DFT (r2SCAN) predicts that a perfect crystal of hcp Ru (tensile test along the (20-21) normal at 0 K with fixed in-plane lattice parameters and no shear, slip prevented by using the smallest cell, tension taken as positive) has a σnn(ε = 18%) of 49.1 GPa, a σnn(ε = 19.5%) of 49.3 GPa, a σnn(ε = 20.25%) of 49.2 GPa, a σnn(ε = 21%) of 49.0 GPa, a σnn(ε = 24%) of 47.3 GPa and a σnn(ε = 27%) of 44.6 GPa. DFT-PBEsol gives diffusion of the interstitial O along the Σ3 (111)[1-10] symmetric tilt grain boundary in fluorite NiSi2 (remark: not checked against measurements) a segregation energy of the defect from the NiSi2 lattice interior (negative = trapped at the boundary) of -1.59 eV. r²SCAN molecular dynamics gives the recoil ejection of Al from the surface of bare NiAl(110) + 4.3 Cl/nm² (kick along the outward normal to the Al atom, which has 6 Al-Ni, 4 Al-Al and 1 Al-Cl bonds to the surface and lies 1.92 Å below the highest atom, 0.92 nm² cell at 0 K) (remark: not checked against measurements; it probably has to squeeze past another atom; a weaker kick sends it skimming sideways, and might free it in the end; from the kinematics of one elastic head-on hit from behind, so not a sputtering threshold) a kinematic minimum of the He ion energy for producing the threshold recoil of 20.1 eV, a kinematic minimum of the Ne ion energy for producing the threshold recoil of 9.23 eV, a kinematic minimum of the Ar ion energy for producing the threshold recoil of 9.39 eV, a kinematic minimum of the Kr ion energy for producing the threshold recoil of 12.3 eV, a kinematic minimum of the Xe ion energy for producing the threshold recoil of 16.0 eV and a threshold electron energy for knock-on ejection of 101 keV. LAK on r²SCAN geometries predicts that an O atom (neighbours Ga at 1.81 Å (which has 3 O), Ga at 1.88 Å (5 O), In at 2.12 Å (5 O); 2.1 Å from the defect) at an O vacancy with one H 3.6 Å away (charge -1; as H on metal; the missing O was bonded to 1 In, 2 Ga and 1 Zn; the metals nearest to the vacant site are Ga at 1.3 Å, In at 1.7 Å, Zn at 2.7 Å, Ga at 3.1 Å and Zn at 3.3 Å) in amorphous In-Ga-Zn oxide (In:Ga:Zn = 2:1:3) (remark: such values missed their lab check; a learned potential made the glass; metals trap two of the electrons, and in HSE06 such forms are almost never as stable as charge +1) has a NQCC C_Q for ¹⁷O of 4.77 MHz and a η (EFG) of 0.26. PBEsol ΔSCF on r²SCAN+rVV10 geometries predicts that an F atom (in C5H2F6O2; bonded to C; one of 6 alike) of reacted hexafluoroacetylacetone (enol) (inserted into a surface Si-Si bond) on Si(100)-2×1 surface saturated with H–Si–Si–OH dimers, all oriented the same way within a row (surface concentration Γ = 0.85 nm⁻²) (remark: not checked against measurements; the surface is metastable, as it has a lower form; other products may be lower) has a ΔEB(F 1s) vs. F bonded to C in gas-phase Hhfac, mean of 6 alike atoms of -2.27 eV. r²SCAN+rVV10 predicts that NO adsorbed on the clean m-HfO2(001) surface (undissociated, 0.95 molecules/nm²) (remark: not checked against measurements; the surface is metastable, as it has a lower form; a bond of the surface opens) has an E_ads (negative for stable adsorption) of -1.21 eV. rev-vdW-DF2 gives the reaction Rh(EtCp)* + O* → Rh(cyclo[C(CHCH3)CHCHCHCH])* + OH* on Rh(100) (remark: this method puts whole depositions too far uphill; an adsorbate's ring lies on the surface, and has nearly left its metal) a ΔE_rxn (species adsorbed separately) of -0.64 eV. rev-vdW-DF2 predicts that a 4-layer stack of GaS in AbbA CaaC AbbA BaaB stacking (sites lettered from the bottom, anions in capitals) (remark: not checked against measurements) has a difference in mean electrostatic potential at the atomic sites (layer 2 minus layer 1, counted from the bottom) of 22.8 mV, a difference in mean electrostatic potential at the atomic sites (layer 3 minus layer 2, counted from the bottom) of -16.0 mV and a difference in mean electrostatic potential at the atomic sites (layer 4 minus layer 3, counted from the bottom) of -7.1 mV. RPBE predicts that interstitial F at the coincidence interface of B20 CoSi(001) with bcc Ta(110) (one impurity atom per 1.15 nm², near-coincidence match of 6:15 surface cells, in-plane rotation 1°, misfit accommodated by straining the tantalum 2.7% and -3.2%) (remark: not checked against measurements; an idealized interface, with no sites tried inside the Ta; the interface was relaxed in a higher electronic state) has a minimum segregation energy over all sites, referenced to an interstitial site in bulk CoSi (negative = attractive) of -4.52 eV. RPBE at r²SCAN's lattice predicts that a S dopant on a N site paired with a vacancy on the N sublattice in wurtzite GaN (defect charge +1, C1 point symmetry) has an average distance between the defect S atom and 4 neighboring Ga atoms of 2.280 angstrom. r²SCAN-D4//ωB97X-D3(BJ) gives the gas-phase abstraction Ti(CH3)2Cp2 + Cl → Ti(CH2)(CH3)Cp2 + HCl (remark: the same calculation in ωB97M-V missed its lab check on activation energies; the saddle lies below the separated products) an activation enthalpy at 298 K relative to the separated reactants on the doublet surface of -88.9 kJ mol⁻¹. r²SCAN ΔSCF on HSE06 geometries gives an O atom (bonded to 2 Si at 1.61 to 1.63 Å with an angle of 152°; 3.2 Å from the defect's centre; 0.4 Å into the amorphous SiO2 from the interface) at a regular Si-Si bond with added H (charge +1; 0.1 Å into the Si from the interface) in a stack of SiO2 on Si(001) (remark: atoms' shifts narrowly missed their lab check; one small model of the interface; the passivant doesn't stay bonded at the defect; the named bond stays whole, and another breaks) a change in the same atom's O 1s binding energy on introducing the defect of 0.75 eV. r²SCAN+rVV10 gives P-doped 2H-MoSe2 (P63/mmc) with 1% of Se sites substituted (3.2×10²⁰ cm⁻³) (layered bulk, q = 0 dopants in a periodic supercell, cell fixed at the host r2SCAN+rVV10 lattice, dopant site 3m) (remark: not checked against measurements) an interatomic distance from P averaged over its first nearest neighbors (1NN) of 2.421 angstrom, an off-centre displacement of phosphorus of 0.13 angstrom and an average first-nearest-neighbor (1NN) distance at the host site prior to substitution of 2.530 angstrom. RPBE//rev-vdW-DF2 gives the reaction Al(CH3CH(CH2)CH3)2(acac)* → Al(CH3CH(CH2)CH3)2* + acac* on Al/Cu-terminated η2-CuAl(001) (axes b < c < a) (acac: acetylacetonate) (remark: only an estimate, as no saddle converged) a forward activation barrier from the adsorbed reactant of 1.44 eV and an apparent activation barrier, referenced to the gas-phase reactant of 1.28 eV. DFT (r2SCAN) gives interstitial Pd in a-SiCN:H with 39 at.% H (charge state +2, averaged over the lowest-energy site in each cell) (remark: the glass is a bond-switching model) a net Bader charge of Pd of 0.24 e and a M_tot of 0.0 μB. r²SCAN on HSE06 geometries predicts that a C dopant on a N site paired with a C dopant on a N site in orthorhombic Si2N2O (Cmc21, #36) (charge 0, spin 1, about C1 symmetry, nucleus: C with 3 Si at 1.81 to 1.82 Å, part of the defect and with the most spin) (remark: in a test radical the isotropic part was over 25% off the all-electron value) has an A_iso(¹³C) of 67.5 MHz and an axial component b of the carbon-13 hyperfine tensor (A∥ = a + 2b) of 33.2 MHz. transition-state theory on r²SCAN+rVV10 predicts that the reaction Sn-O + NH3 → Sn-NH2 + H-O of one molecule with one Sn-O bond in SnO2 glass (attack at the Sn of one SnO6 unit, on a typical 2.12 Å bond whose leaving O is shared by 4 Sn at 95°, 100° and 117° to it) (remark: not checked against measurements; a learned potential made the glass; other bonds change too; the search is unsure in glasses with a metal; no tunnelling or back reaction) has a base-10 logarithm of the per-bond reaction rate in s⁻¹ under equilibrium with the gas phase (p = 1 bar, T = 400 °C) of -16.0 and a base-10 logarithm of the per-bond reaction rate in s⁻¹ under equilibrium with the gas phase (p = 1 bar, T = 900 °C) of -7.4. r²SCAN on HSE06 geometries predicts that a Be dopant on an Al site paired with a vacancy on the Al sublattice in 2H-AlN (charge -1, spin 3/2, about Cs symmetry, nucleus: N with 3 Al at 1.85 to 1.86 Å, 3.47 Å from the atom with the most spin, mean of 2 alike) (remark: a state with opposed spins is lower; the ground state is unsure) has an e²Qq/h (¹⁴N) of 3.48 MHz and a ∫(ρ↑ − ρ↓) dV over the atom's Voronoi cell of 0.541 electrons. r²SCAN ΔSCF predicts that an O atom (neighbours Ga at 1.93 Å (which has 3 O), Zn at 1.96 Å (4 O), In at 2.13 Å (5 O), Zn at 2.25 Å (5 O); 3.06 Å from the defect) at an O vacancy (charge 0; the missing O was bonded to 2 Ga and 1 Zn; nearest metals Ga at 1.5 Å, Ga at 1.7 Å, Zn at 2.0 Å, Zn at 3.5 Å and Ga at 3.6 Å) in amorphous indium gallium zinc oxide with an atomic ratio of In:Ga:Zn = 1:1:2 (remark: not checked against measurements; a learned potential made the glass) has an O 1s binding energy relative to the average for oxygen in the defect-free film of -0.17 eV. LAK ΔSCF on r²SCAN geometries predicts that a Ga atom (neighbours O at 1.85, 1.85 and 1.95 Å; H at 1.59 Å; nearest metal Ga at 3.09 Å; 1.59 Å from the defect) at an O vacancy holding two H (charge 0; as two H on metals; the missing O was bonded to 3 Ga; nearest metals Ga at 1.9 Å, Ga at 2.2 Å, Ga at 2.6 Å, Ga at 2.7 Å and Ga at 2.9 Å) in Ga2O3 in the amorphous phase (remark: not checked against measurements; a learned potential made the glass) has a Ga 2p binding energy relative to the average for gallium in the defect-free film of -0.27 eV. HSE06 on r²SCAN geometries predicts that an In atom (bonded to 6 O at 2.11 to 2.27 Å) (the higher in coupling of 2 such) in In-Zn-O in the amorphous phase (In:Zn at. ratio 1:2) (melt-quench model no. 3, without defects) (remark: such values missed their lab check, which had only other elements; a learned potential made the glass) has a ¹¹⁵In NMR quadrupolar coupling parameter C_Q of 193 MHz. r²SCAN on PBEsol geometries gives Ga randomly substituted for Ta in cubic Ta (Im-3m, #229) (concentration of 12.0 per 100 host sites) an approx. Ta share of PDOS(EF) of 98 % and an approx. Ga share of PDOS(EF) of 2 %. DD-PBE0 on HSE06 geometries predicts that a Tc dopant on an Al site in corundum (Al2O3) (net charge 0, spin quantum number 1, approx. C1 local symmetry) has a combined contribution of all aluminum atoms to the net spin magnetisation of 0.03 electrons, a combined contribution of all oxygen atoms to the net spin magnetisation of 0.32 electrons and a combined contribution of all technetium atoms to the net spin magnetisation of 1.66 electrons. r²SCAN+rVV10 gives the reaction Al(CH3)3(g) → Al(CH3)2* + CH3* (dissociative adsorption; Al(CH3)2 goes to the Ga atom and CH3 to the As atom) at two top atoms that face each other across a trough (bare Ga and bare As) on clean GaAs(110) (1.35 nm² cell) a TS distance between the Al and Ga atoms that become bonded of 2.52 angstrom, a TS distance between the C and As atoms that become bonded of 2.40 angstrom, a d(Al–C) at the TS (bond cleaved) of 3.19 angstrom and a minimum possible magnitude of the imaginary frequency at the saddle point of 395 cm-1. hybrid DFT (HSE06) gives a Si-on-Hf antisite paired with a H interstitial defect in zircon-type HfSiO4 (charge 0, spin 1/2, about C1 symmetry, nucleus: H with 1 O at 0.98 Å, part of the defect, 2.31 Å from the atom with the most spin) (remark: this charge is never the stable one) an isotropic hyperfine constant a of the ¹H nucleus of -9.65 MHz, an axial component b of the ¹H hyperfine tensor (with A∥ = a + 2b) of 12.7 MHz, a ∫(ρ↑ − ρ↓) dV over the atom's Voronoi cell of 0.099 electrons, a s-orbital spin population in the atom's PAW sphere of -0.002 electrons and a site-projected net spin of p character (PAW sphere) of 0.004 electrons. PW6B95-D3(BJ)//ωB97X-D3(BJ) predicts that the gas-phase protolysis Sn(CH3O)3Cl + CH3OH → Sn(CH3O)4 + HCl has a 298 K reaction enthalpy of 68.1 kJ mol⁻¹. harmonic transition-state theory on rev-vdW-DF2 gives the reaction MoO2(acac)2* → MoO(acac)2* + O* on Mo(321) precovered with 5.4 Si per nm² (1.67 nm² cell, acac: acetylacetonate) (remark: this method missed its lab check on clean surfaces' barriers; may be too fast, as any rise to the separated fragments isn't counted) a log10 kf(200 °C) in s⁻¹ of 10.7, a log10 kf(300 °C) in s⁻¹ of 11.0, a log10 kf(400 °C) in s⁻¹ of 11.2 and a log10 of the reactive sticking coefficient at 300 °C of 0.0. DFT (r2SCAN) predicts that the 36 In atoms in amorphous In-Ga oxide (In:Ga = 1:1) (defect-free, quenched sample 8) (remark: not checked against measurements; a learned potential made the glass) has a standard deviation of the initial-state In 1s core-level shift across atoms of 0.26 eV, a lowest initial-state In 1s BE shift relative to the site average of -0.53 eV and a max. initial-state In 1s BE shift (vs. the mean of these In atoms) of 0.40 eV. DFT (r2SCAN) predicts that a Na dopant on a Ru site in cubic TiRu (Pm-3m, #221) (remark: not checked against measurements) has a solution energy of Na relative to bulk Na and bulk Ru of 4.28 eV. hybrid DFT (HSE06) gives Be on Al's site in InAl3P4 (P-43m) (an ordered alloy) (remark: not checked against measurements) a max. stable charge state q of 0.00 e and a lowest stable charge state of -1 e. B3LYP-D4/C-PCM gives the aqueous cleavage of the Si-O bond of Si(OH)2F-OSi(OH)3 (a cluster model of SiO2) by H3PO4 (4 further explicit waters, etchant at 1 mol/L, associative path) (remark: this method missed its lab check) a Gibbs free energy rise ΔG (25 °C, between the two barrier-defining points of ωB97M-V) of 41.6 kJ mol⁻¹. rev-vdW-DF2//r²SCAN+rVV10 predicts that the reaction Y(CF3COO)3* + 3 H* (on O) → Y vacancy holding 3 H + Y(CF3COO)3(g) at a top Y atom (originally bonded to 5 O) on clean Y2O3(111) surface of the bixbyite phase (1.94 nm^2 surface supercell) (remark: not checked against measurements; a state may be metastable) has an energy to desorb the etch product of 5.64 eV.